compound; space group; functional; remark; E_mix (ref. Li4In2GaAs and Li4In2AlAs, both R-3m) [meV atom⁻¹]
Li8In4AlGaAs2; C2/m; MACE-MPA-0 (machine-learned potential); doubtful: the cell and its end members may not have kept one structure; 5.837